First-principles data

Formula & System & Functional & Remark & d$_{min}$(C_ads-Hf_surf) [Å] & Largest C-O bond length change upon adsorption [Å] \\
\hline
CO adsorbed at the fluorinated ($\bar{1}$11) face of monoclinic HfO$_{2}$, 18.3 F per square nanometre & molecularly adsorbed at 0.76 per nm² & r2SCAN+rVV10 & the surface is metastable, as it has a lower form & 2.65 & -0.007 \\